Computed values

A neutral P-on-Sb antisite (site 6 of 6) in In2Ga2PSb3 (Cm) (48-atom cell, from the pure elements) was studied in r²SCAN, where its energy of formation equals 0.0 eV. Within r²SCAN, PbCd4Te5 (I4/m) is found to have a ΔHf of -0.4 eV per atom. A neutral Mg vacancy (next to 3 S and 1 Se) in Mg2Cd2S3Se (Cm) (32-atom cell) was studied in AM05 (remark: doubtful: the moment doesn't fit the electron count, so bands are partly filled on this k-mesh), where its total spin moment per cell equals 1.775 Bohr magnetons and its maximum local spin moment equals 0.267 Bohr magnetons. Within rVV10, neutral antisite W on the Ta sublattice (site 1 of 2) in tantalum niobium tungsten sulfide (Ta₂NbWS₈) (Pmm2, #25) (24-site supercell, all Δμ = 0 relative to the elemental phases) is found to have an energy of formation of 0.8 eV. GaAl₃P₂Sb₂ (Cm, #8) was studied in PET-OMat-S (machine-learned potential), where its G_VRH equals 32.67 GPa, its Young's modulus (Voigt–Reuss–Hill average) equals 82.67 GPa, its highest zone-center phonon frequency of the computed cell equals 405.2 cm⁻¹, its ν (Hill average) equals 0.265, its estimated Vickers hardness (empirical correlation) equals 4.933 GPa and its polycrystalline longitudinal sound velocity equals 5.216 km s⁻¹. A neutral Zn vacancy (site 3 of 3) in magnesium zinc oxide (MgZn₅O₆) (P2, #3) (simulation box of 24 atoms) was studied in PBEsol+D3(BJ), where its total spin moment per cell equals 1.987 Bohr magnetons and its maximum local spin moment equals 0.392 Bohr magnetons. Within rVV10, a neutral Br vacancy (site 3 of 3) in NbSeBr3 (P2/c) (40-atom cell, from the pure elements) is found to have an energy of formation of 2.5 eV. Within optB88-vdW, a film with its surfaces parallel to the (110) planes of intermetallic Ca₂PdAu (~10 Å thick) is found to have a work function Φ of 2.9 eV. B₂₄C₅As (Cm, #8) (mid pair) was studied in r²SCAN, where its minimum As–As separation equals 4.381 Å. Within HSE06, intermetallic Ni₇Cu₅ (Pmm2, #25) is found to have a net magnetic moment μ of 0.4 μB/atom. The (101̄1) facet of titanium gold carbide (Ti₂Au₂C) (R3̄m, #166) (10.5-Å-thick slab) was studied in r²SCAN, where its work function Φ equals 3.8 eV. A film with its surfaces parallel to the (100) planes of palladium(IV) fluoride (PdF₄) (~12 Å thick) was studied in r²SCAN, where its electron affinity equals 9.0 eV. Hf₆Zr₂C₄N (C2/m, #12) was studied in r2SCAN+SOC (remark: doubtful: it includes the strain energy of another functional's geometry), where its energy of mixing ΔE_mix (reference states: Hf₈C₄N and Zr₈C₄N, both in space group R3̄m) equals -0.769 meV per atom. Within HSE12, neutral antisite Zr on the Nb sublattice in zirconium titanium niobium nitride (ZrTiNbN₃) (C2/c, #15) (simulation box of 36 atoms) is found to have a density of states N(E) averaged over approximately EF ± 0.4 eV of 0.291 states/eV per atom. Within r²SCAN, substitutional Pb on the Sb site in Zr₅Sb₃As (P6₃/mcm, #193) (1/12 substitution) is found to have a cell parameter a of 8.643 Å, a lattice parameter c of 5.947 Å, an average distance from the dopant site to its 13 nearest neighbors of 3.240 Å and a lattice volume change on a per-atom basis of 0.297 %. The (100) surface of Ti7Rh (Immm) (7.7 Å film) was studied in HSE06, where its calculated electronic band gap equals 0.0 eV.